Simulation summary

N-decorated O vacancy near the interface of amorphous La₂O₃ on amorphous SiO₂, 1.8 Å into the amorphous La2O3 from interface 1; HISS (remark: one site in one model; a metastable level in HSE06; the same calculation in HSE06 missed its lab check); thermodynamic charge-state transition energy (0/-1) measured from the valence band top of amorphous La₂O₃: 2.66 eV